Calculated properties

Task: estimate the r2SCAN+rVV10 result for a surface O atom (bonded to Si, and to Ta of the adsorbate; 0.1 Å above the adsorbate-free surface's top heavy atom) beside the adsorbed product of the step O-Ta(NMe2)4* + H2O → O-Ta(NMe2)3(OH)* + HNMe2 (earlier: Ta(NMe2)5 binds at O-H and loses NMe2 as HNMe2) on SiO2(101) (α-cristobalite, single SiOH: 4.9 nm⁻²) (surface concentration Γ = 0.61 nm⁻²) (remark: the product may have lower forms).
Answer: bonded O–Si distance 1.60 Å and O–Ta bond length to the adsorbate 1.96 Å